First-principles data

Formula  Space group  Case  Theory  Remark  Result  measured
gallium(III) arsenide  -  with the lattice vectors of GaP  PBE  doubtful  average high-frequency dielectric constant 12.21; directionally averaged long-wavelength refractive index 3.494  unstrained GaAs (cubic, F-43m): electronic permittivity = 10.9; unstrained GaAs (zincblende, F-43m): refractive index = 3.3 (300 K)
ZnBeS2  P3m1  -  PBE+D3(BJ)  -  average high-frequency dielectric constant 5.573  -
boron phosphide  F-43m  with the lattice vectors of BAs  PBE  -  average high-frequency dielectric constant 9.440; directionally averaged long-wavelength refractive index 3.072; double refraction (n_e − n_o) 0.000  unstrained BP (F-43m): refractive index = 3.34 (at 458 nm, 298 K, Brewster angle); unstrained BP (zinc-blende, F-43m): electronic permittivity = 8.2
NaMgSb  P4/nmm  -2.4% biaxial strain in the (001) plane  PBE  doubtful  average high-frequency dielectric constant 9.496; directionally averaged long-wavelength refractive index 3.082  -
tetragonal zirconium dioxide  -  -  LDA  -  average high-frequency dielectric constant 5.578; directionally averaged long-wavelength refractive index 2.362; double refraction (n_e − n_o) -0.128  electronic permittivity = 4.9 (tetragonal, orientation average); ZrO2 (baddeleyite, P21/c): size of the birefringence = 0.07 (single crystal, at 589 nm); ZrO2 (tetragonal, P42/nmc): refractive index = 2.05 (film, visible region, approximate)
palladium bromide  C2/c  -  PBE+D3(BJ)  doubtful  average high-frequency dielectric constant 7.062; directionally averaged long-wavelength refractive index 2.657  -
MgO  Fm-3m  +4.5% biaxial strain in the (111) plane  PBEsol  -  average high-frequency dielectric constant 3.280; directionally averaged long-wavelength refractive index 1.811; double refraction (n_e − n_o) -0.022  unstrained MgO (Fm-3m): electronic permittivity = 2.95 (table mostly at 300 K), refractive index = 1.74 (at 589 nm)
PtSn3S7Se  R3m  -  r2SCAN  doubtful  average high-frequency dielectric constant 7.321; directionally averaged long-wavelength refractive index 2.706  -
wurtzite ZnTe  P63mc  -  PBE  doubtful  average high-frequency dielectric constant 8.790  ZnTe (F-43m): electronic permittivity = 7.28 (300 K)
rhombohedral BTO  -  biaxially strained by +3% in the (0001) plane, cell otherwise fixed  PBE  -  average high-frequency dielectric constant 5.152; directionally averaged long-wavelength refractive index 2.270; double refraction (n_e − n_o) -0.208  unstrained BaTiO3 (P4mm): electronic permittivity = 5.8 (square of refractive index), size of the birefringence = 0.064 (single crystal, at 600 nm); unstrained BaTiO3 (cubic): refractive index = 2.42 (single crystal, above 130 C)
MgLi6Cl8  Fm-3m  -  PBE+D4  -  average high-frequency dielectric constant 3.024; directionally averaged long-wavelength refractive index 1.739; double refraction (n_e − n_o) 0.000  -
zinc-blende cadmium sulphide  F-43m  under 8 GPa  PBEsol  doubtful  average high-frequency dielectric constant 6.303; directionally averaged long-wavelength refractive index 2.511  CdS (hawleyite, F-43m) at ambient pressure: refractive index = 2.5 (at 589 nm); CdS (zincblende, F-43m) at ambient pressure: electronic permittivity = 5.27
Al2PCl2Br  P2/m  +3% shear strain between [001] and [010]  PBE+D3(BJ)  -  average high-frequency dielectric constant 3.857  -
RbI  Fm-3m  on the lattice of RbBr  revPBE  -  average high-frequency dielectric constant 2.829; directionally averaged long-wavelength refractive index 1.682; double refraction (n_e − n_o) 0.000  unstrained RbI (Fm-3m): electronic permittivity = 2.58 (290 K), refractive index = 1.647 (single crystal, at 589 nm, 298 K)
Al2PAs  R3m  -  LDA  -  average high-frequency dielectric constant 9.015  -
GaIn2AlN4  Cm  -  PBE  doubtful  average high-frequency dielectric constant 7.029; directionally averaged long-wavelength refractive index 2.651  -